{"formula": "Al7PAs2Sb4", "sg": "R3m", "xc": "r2SCAN0", "calculated smallest direct gap [eV]": 1.950}
{"formula": "Sr2MgSe3", "sg": "P-3m1", "xc": "r2SCAN", "bulk modulus [GPa]": 51}
{"formula": "TaCoNi2", "sg": "P4/mmm", "xc": "AM05", "formation energy [eV per atom]": -0.3}
{"formula": "PbGeO3", "sg": "Pmmn", "xc": "r2SCAN+rVV10", "onset of strong absorption (10 per μm) [eV]": 3.813, "reflectance at 589 nm [%]": 16.64, "refractive index at 589 nm": 2.378, "extinction coefficient at 589 nm": 0.000, "refractive index at 193 nm": 2.367, "extinction coefficient at 193 nm": 1.158, "experiment": "PbGeO3 (phase not stated): refractive index 2.042 (mean index)"}
{"formula": "W3Te4", "sg": "P63/m", "xc": "LDA", "remark": "without LO-TO splitting", "highest zone-center phonon [cm⁻¹]": 209}
{"formula": "ScCd3AlO6", "sg": "R3m", "xc": "MACE-MPA-0 (machine-learned potential)", "volume [Å³ per atom]": 14}
{"formula": "TiNb4", "sg": "I4/m", "case": "at 1.5 GPa", "xc": "r2SCAN", "density of states within about 0.2 eV of the Fermi level [states/eV per atom]": 1.477}
{"formula": "MnFe2SiGe", "sg": "P2/m", "xc": "r2SCAN+rVV10", "magnetic moment [μB per atom]": 1.5}